When a freestanding (110)-oriented ZrO2 thin film 8 cation layers thick, cut from the ferroelectric orthorhombic Pca2_1 phase (polarization along c, fluorine substituted for oxygen 2:1 on both surfaces, 2 O replaced per surface per 37 Å² cell) is calculated with r²SCAN+rVV10 (remark: not checked against measurements), the surface excess stress parallel to the cell edge of length 5.08 Å (positive values indicate tension) is -0.91 N/m, the surface stress component perpendicular to the 5.08 Å axis (positive in tension) is -0.78 N/m and the magnitude of the shear component of the surface stress along the 5.08 Å axis is 0.00 N/m.